At the MACE-MPA-0 (machine-learned potential) level, SrLa4Te5 (I4/mmm) shows a B0 of 50 GPa.
At the r2SCAN+D3(BJ) level, Sn2GeSSe5 (Cm) shows a B0 of 35 GPa.
At the DFT (r2SCAN) level, Cd2SnGeP2As2 (C2) shows a B0 of 63 GPa.
According to PET-OMat-S (machine-learned potential), Sc2Ir6B (Fm-3m) has a B0 of 244 GPa.
According to DFT (r2SCAN), SrCa2Zn2Ga7 (R-3m) has a B0 of 59 GPa.
According to hybrid DFT (HSE06), VTaNbC3 (P3m1) has a B0 of 336 GPa.
According to DFT-PBEsol, Mg2Cd3Se2Te3 (I-4m2) has a B0 of 43 GPa.
According to PET-OMAD-S (machine-learned potential), Sc2Ag2Ti2Se5S3 (Cm) has a B0 of 69 GPa.
According to rVV10, Sn3TeSe8 (R-3m) has a B0 of 30 GPa.
According to DFT-PBEsol, La2RhPtP2 (P-6m2) has a B0 of 127 GPa.
At the PET-MAD-S 1.6 (machine-learned potential) level, BaAu3Bi3 (P6_3/m) shows a B0 of 43 GPa.
According to MACE-MPA-0 (machine-learned potential), BaCa3Zn2N2Sb2 (Pm) has a B0 of 43 GPa.